{"formula": "clean Rh(111) surface", "case": "band of the C-H stretch of CH2 bonded to C and two Rh (the lower in wavenumber of 2 such; one mode per cell) at the reacting site before the step Et* + H* → C2H6 (earlier: C2H6 dissociates at a bond to H), 1.0 nm² cell", "xc": "PBEsol", "mean length of the stretching bonds [Å]": 1.187}
{"formula": "silicon", "sg": "Fd-3m", "case": "Ru_Si at a 60-degree perfect dislocation, Burgers vector 1/2⟨110⟩, line along ⟨110⟩, glide plane (111), core structure: glide set, with a 5/7 ring and its core atoms paired along the line, one defect per 15.4 Å of line", "xc": "HSE06 on r²SCAN geometries", "remark": "not checked against measurements", "most stable charge state (at the core, Fermi level at mid-gap) [e]": 0.00, "most stable charge state (in the bulk, Fermi level at mid-gap) [e]": 0.00}
{"formula": "bare CoSi2(111), ending in a Si-Co-Si trilayer", "case": "ordered monolayer of the amine C12H27N (R-NH2 → RNH2*, R = dodecyl), 3.28 molecules per nm², 2 per cell", "xc": "rev-vdW-DF2", "remark": "not checked against measurements", "reaction energy per molecule (from the uncoated surface and the gas, negative if favourable) [eV]": -1.77, "reaction energy per area (from the uncoated surface and the gas, negative if favourable) [eV/nm²]": -5.8, "work function of the uncoated surface [eV]": 5.32}
{"formula": "ZrN", "sg": "Fm-3m", "case": "in shear on (110) along [001], other stresses relaxed", "xc": "r²SCAN", "remark": "not checked against measurements; in r2SCAN an instability sets in before the peak", "engineering shear strain at the peak stress [%]": 42}
{"formula": "β-gallium oxide", "sg": "C2/m", "case": "defect pair of beryllium on the gallium site and fluorine on the oxygen site (Be_Ga–F_O), charge +1, spin 1/2, on the Ga site with 4 O at a mean 1.84 Å and the O site with 3 Ga at a mean 1.91 Å, about C1 symmetry", "xc": "DD-PBE0 on HSE06 geometries", "net spin on all the Be atoms [electrons]": -0.01, "net spin on all the F atoms [electrons]": 0.01, "net spin on all the Ga atoms [electrons]": -0.02, "net spin on all the O atoms [electrons]": 1.02}
{"formula": "SiH2SiH2 on (010)-oriented ScSi with a mixed Sc/Si terminating layer (crystal axes chosen so that c < a < b)", "xc": "optB88-vdW//rev-vdW-DF2", "remark": "the same calculation in rev-vdW-DF2 missed its lab check", "formation energy (against SiH4(g) and H2(g)) [eV]": -1.57}
{"formula": "4H-silicon carbide", "case": "defect pair of gallium on the silicon site and magnesium on the silicon site (Ga_Si–Mg_Si), 4H polytype, charge -1, spin 1, on the hexagonal site of Si and the quasi-cubic site of Si, about C1 symmetry", "xc": "PBEsol on HSE06 geometries", "remark": "such values missed their lab check; the ground state is unsure; not corrected for spin contamination; D's sign means little", "zero-field splitting D (spin-spin part only) [MHz]": 1186, "size of the zero-field splitting E (spin-spin part only) [MHz]": 355}
{"formula": "S substituting for Ni at the coincidence interface of Si-terminated NiSi2(111) with Si-terminated 3C-SiC(111)", "case": "substituting for Ni 0.7 Å from the interface plane, one solute atom per 1.13 nm², matched at 9:13 surface cells, rotated by 13.9°, SiC strained by 2.9% and 2.9%", "xc": "r²SCAN", "remark": "not checked against measurements; an idealized interface, with no sites tried inside the SiC; the solute relaxes over 1 Å off that site", "segregation energy from a substitutional site in bulk NiSi2 (negative if bound) [eV]": -2.07}
{"formula": "HfZrO4", "sg": "Pc", "case": "interstitial O, net spin 0 μB at charge +2 and 1 μB at charge +1, in a metastable form at charge +2", "xc": "HSE06", "remark": "one charge is never the lowest (negative U); the host also self-traps holes; such energies were too low in their lab check", "vertical photoionization energy (hole release from charge +2) [eV]": 4.67}
{"formula": "Zn3MgSe4", "sg": "P-43m", "case": "molybdenum on the magnesium site (Mo_Mg), an ordered alloy", "xc": "r²SCAN with HSE06 band edges", "remark": "less sure for a partly filled d or f shell; a charge may not be stable; the host's gap may be too narrow", "transition level above valence band (0/-1) [eV]": 2.58, "transition level below conduction band (0/-1) [eV]": 0.06}
{"formula": "reaction Co(tmeda)Cl2* → Co(CH3N(CH2)CH2CH2N(CH3)CH3)Cl2* + H* on Co/Si-terminated CoSi(100) precovered with 10.2 H per nm²", "case": "1.56 nm² cell, tmeda: tetramethylethylenediamine", "xc": "RPBE//rev-vdW-DF2", "remark": "the clean surface was searched harder than the layer; it binds differently on the clean surface", "energy of the transition state less that on the clean surface, both relative to the gas [eV]": 3.18}
{"formula": "the reaction CO2* → CO* + O* on Al/Ru-terminated RuAl(110)", "xc": "harmonic transition-state theory on RPBE//rev-vdW-DF2", "remark": "the reactant is unbound in this method, so this means little", "log10 of the forward rate constant in s⁻¹ (200 °C)": 11.6, "log10 of the forward rate constant in s⁻¹ (300 °C)": 11.8, "log10 of the forward rate constant in s⁻¹ (400 °C)": 12.0}
{"formula": "perovskite BaTiO3 with 2 Sr for Ba and 2 Zr for Ti in 8 formula units", "case": "one quasi-random cell, stress-free", "xc": "PBEsol", "remark": "not checked against measurements", "energy relative to 0.75 perovskite BaTiO3 + 0.25 perovskite SrZrO3 [meV per formula unit]": 21.6}
{"formula": "Ti(CH3CH(CH3)O)3(CH3C(CH3)O) adsorbed on Si/Ti-terminated Ti5Si3(0001)", "xc": "rev-vdW-DF2", "remark": "this method missed its lab check; the program warned about an electronic state", "formation energy (against Ti(s), CH4(g), H2O(g) and H2(g)) [eV]": 1.32}
{"formula": "process PCl2(NiPr2)(g) + e⁻ → PCl2(g) + NiPr2⁺(g, rearranged) + 2e⁻", "xc": "PBE0-D3(BJ)//ωB97X-D3(BJ)", "remark": "not checked against measurements", "thermochemical threshold energy at 0 K [eV]": 7.59}
{"formula": "AlH(CH3)2_ad on the NiAl(110) facet terminated by both Al and Ni and already bearing CH3 at a surface density of 5.3 nm⁻²", "case": "0.94 nm² cell", "xc": "r²SCAN+rVV10//rev-vdW-DF2", "remark": "the same calculation in rev-vdW-DF2 missed its lab check on clean surfaces", "adsorption energy (negative if bound) [eV]": -2.27, "change in adsorption energy from the clean surface (positive if weaker) [eV]": -0.18}